Simulation summary

Compound  Symmetry  System  Functional  Remark  Substitutional energy [eV]
B2 CoGa  Pm-3m  Au substituting for Co, 1 in 16  r2SCAN+rVV10  -  0.58
CrMo$_{2}$CN$_{2}$  No. 187  substitutional sulfur on the nitrogen site, 1 in 8  r2SCAN+rVV10  doubtful: the cells may be in different spin or electronic states, so their differences needn't come from the stated change  0.53
Pb$_{3}$SnSe$_{4}$  No. 31  substitutional germanium on the lead site (site 1 of 2), 1 in 12  PBEsol+SOC  doubtful: it includes the strain energy of another functional's geometry  0.65
Ge3Si  P21/m  As substituting for Ge (site 4 of 6), 1 in 24  MACE-MPA-0 (machine-learned potential)  -  0.03
perovskite SrHfS$_{3}$  -  substitutional potassium on the strontium site, 1 in 8  MACE-MPA-0 (machine-learned potential)  -  2.57
Cu$_{5}$SnAs  No. 123  substitutional phosphorus on the arsenic site, 1 in 4  GGA-PBEsol  -  -0.54
Ge9Si7  Cm  In substituting for Ge (site 8 of 9), 1 in 18  GGA-PBEsol  doubtful: it relaxed to a cell whose proportions differ from the given one's by over 8%  0.86
Ca$_{2}$MgZn$_{4}$Ge$_{3}$  No. 115  substitutional indium on the magnesium site, 1 in 4  HSE06 hybrid DFT  -  0.14
Hf$_{2}$Ni$_{12}$Si$_{7}$  No. 147  substitutional arsenic on the silicon site (6-fold site), 1 in 14  MS-B86bl  doubtful: it includes the strain energy of another functional's geometry  0.31
Bi4Ge3O12  I-43d  Pd substituting for Ge, 1 in 6  r2SCAN+D3(BJ)-ATM  -  6.78
A15 Nb$_{3}$Au  -  substitutional tungsten on the niobium site, 1 in 24  r2SCAN meta-GGA  -  0.74
MgAg$_{2}$Zn  No. 225  substitutional cadmium on the magnesium site, 1 in 8  HSE06 hybrid DFT  -  0.47
SrLa$_{2}$InN  No. 10  substitutional lead on the indium site, 1 in 6  MS-B86bl  doubtful: it includes the strain energy of another functional's geometry  -0.70
Cd5ZnSe5Te  P1  Cl substituting for Se (site 2 of 5), 1 in 10  GGA-PBEsol  -  0.58
Cs2MnF5  P4/mmm  Mg substituting for Mn, 1 in 4  r2SCAN meta-GGA  not the ground state  -1.60
D022 TaPd$_{3}$  No. 139  substitutional silver on the palladium site (site 2 of 2), 1 in 27  r2SCAN+SOC  doubtful: it includes the strain energy of another functional's geometry  1.20
Co5NiB2  Pmn21  P substituting for B (site 2 of 2), 1 in 8  HSE06 hybrid DFT  doubtful: it includes the strain energy of another functional's geometry  -0.38
VPt3S8  P-3m1  Ta substituting for Pt (site 1 of 2), 1 in 9  r2SCAN+rVV10  -  -1.07
B2 VRu  No. 221  substitutional magnesium on the vanadium site, 1 in 16  r2SCAN meta-GGA  -  -0.68
Sc2Sn3Bi  I41/amd  Zn substituting for Sn (next to 2 Bi, 6 Sc and 4 Sn), 1 in 12  r2SCAN+rVV10+SOC  doubtful: it includes the strain energy of another functional's geometry  0.52
YbAu2  I4/mmm  Hf substituting for Yb, 1 in 9  MACE-MPA-0 (machine-learned potential)  -  1.08
C15 TiCo2  Fd-3m  Nb substituting for Ti, 1 in 8  PET-OMAD-S (machine-learned potential)  -  0.45
Ca2Ru3CoB4  P-4m2  Cu substituting for Ru (site 3 of 3), 1 in 12  r2SCAN meta-GGA  -  0.38
Rb$_{2}$ZrCl$_{4}$Br$_{2}$  No. 12  substitutional indium on the zirconium site, 1 in 4  GGA-PBEsol  -  5.37